Simulation summary

[AM05] FeTeSe (Pmn21): calculated smallest direct gap = 0.524 eV
[DFT (r2SCAN)] GeSi5 (P3m1): calculated smallest direct gap = 1.766 eV
[DFT (LDA)] MgCdGa2Al2O8 (Imm2), -1% [100] uniaxial strain: calculated smallest direct gap = 2.747 eV
[HSE06@PBE] ordered Sn0.5Ge0.5O (Cmc21), under an applied pressure of 2 GPa: calculated smallest direct gap = 2.751 eV